Calculated properties

formula; space group; system; functional; remark; result
alpha-lanthanum metaborate; -; beryllium substituting for boron (Be_B), Wyckoff 4e, x = 0, y = 0.78, z = 0.25; r2SCAN with HSE06 band edges; further charges may be stable; "transition level above valence band (0/-1) 1.30 eV; transition level below conduction band (0/-1) 6.09 eV"
NiPdSi2; P21/m; dilute Sb solute; r2SCAN meta-GGA; "it replaces Si; with a chemical potential of -0.09 eV for the replaced atom"; heat of solution from its element 0.95 eV
LaMn3Cr4O12; Im-3; (110) surface, ending in 2 O over O, from the bulk band edges; r2SCAN+U; -; ionization energy 5.8 eV
2H-molybdenum(IV) sulfide; -; pair made of tantalum substituting for molybdenum and nitrogen substituting for sulfur (Ta_Mo–N_S); HSE06 hybrid DFT; -; "transition level above valence band (0/-1) 0.27 eV; transition level below conduction band (0/-1) 1.16 eV; transition level above valence band (-1/-2) 0.82 eV; transition level below conduction band (-1/-2) 0.62 eV"
B1 yttrium(III) nitride; -; N–Y exchange defect, charge: 0; r2SCAN meta-GGA; ends as another defect, in which an exchanged atom lies far from the site that it was given; energy to exchange two nearby atoms 17.19 eV
leiteite (zinc metaarsenite); -; selenium substituting for arsenic (Se_As), crystallographic site 4e at (0.49, 0.72, 0.91), synthesis conditions most favoring the defect; r2SCAN+rVV10 with HSE06 band edges; further charges may be stable; "formation energy with Fermi level at valence band top (charge +1) -0.50 eV; formation energy with Fermi level at valence band top (charge 0) 2.33 eV; formation energy with Fermi level at valence band top (charge -1) 5.09 eV"
Zn4CdTe4S; Imm2; fluorine substituting for tellurium (F_Te), 4d (0, 0.3, 0.3), growth limit minimizing the defect's ΔHf; r2SCAN+rVV10 with HSE06 band edges; -; "formation energy with Fermi level at valence band top (charge +1) 0.64 eV; formation energy with Fermi level at valence band top (charge 0) 2.50 eV; formation energy with Fermi level at valence band top (charge -1) 3.21 eV"
wurtzite-stannite CZSiS; -; sulfur vacancy (V_S), Wyckoff 4b, (x, y, z) = (0.24, 0.83, 0.87); DD-RSH-CAM; further charges may be stable; "transition level above valence band (+2/0) 0.67 eV; transition level below conduction band (+2/0) 2.63 eV; transition level above valence band (0/-1) 2.14 eV; transition level below conduction band (0/-1) 1.16 eV; transition level above valence band (-1/-2) 2.60 eV; transition level below conduction band (-1/-2) 0.69 eV"
Ag2LiPS4; I-42m; hydrogen interstitial (H_i), optimal growth conditions for forming the defect; r2SCAN with HSE06 band edges; -; "formation energy with Fermi level at valence band top (charge +1) 0.39 eV; formation energy with Fermi level at valence band top (charge -1) 3.12 eV"
Cd3SiO5; P4/nmm; P on Si's site; HSE06 hybrid DFT; -; "transition level above valence band (+1/0) 2.50 eV; transition level below conduction band (+1/0) 0.02 eV"
C-type scandium(III) oxide; -; pair made of a scandium vacancy and magnesium substituting for scandium (V_Sc–Mg_Sc); HSE06 hybrid DFT; "Mg_Sc–v_Sc(+1) can rearrange into a lower defect; the host may rearrange around Mg_Sc–v_Sc(+1); another spin is within 0.1 eV"; net spin moment (charge +1) 1 μB
Ho2SbO2; I4/mmm; (101) surface, ending in half a plane of Sb over O; r2SCAN meta-GGA; -; outer atoms move out from slab middle (Sb) -0.66 Å
OsBr4; Pbca; (001) surface, ending in 2 Br over Os; r2SCAN+rVV10; -; moment within spheres of topmost atoms (Os) 1.09 μB
BaAg2SiSe4; I-42m; (001) surface, ending in half a plane of Ag over 2 Se; r2SCAN+rVV10; -; tensile surface stress averaged over directions 0.8 N/m
HgMg3Se4; Pmn2_1; vanadium substituting for magnesium, Wyckoff 4b, (x, y, z) = (0.25, 0.33, 0.5); r2SCAN+rVV10 with HSE06 band edges; -; "transition level above valence band (+2/+1) 0.38 eV; transition level below conduction band (+2/+1) 2.19 eV; transition level above valence band (+1/0) 1.84 eV; transition level below conduction band (+1/0) 0.72 eV"
Cu2Ba3Cs2Sb2S10; C2/m; arsenic substituting for sulfur (As_S), 8j site at (0.06, 0.14, 0.74), most favorable growth conditions for the defect; r2SCAN+rVV10 with HSE06 band edges; further charges may be stable; "formation energy with Fermi level at valence band top (charge +1) 0.47 eV; formation energy with Fermi level at valence band top (charge 0) 1.08 eV; formation energy with Fermi level at valence band top (charge -1) 2.37 eV"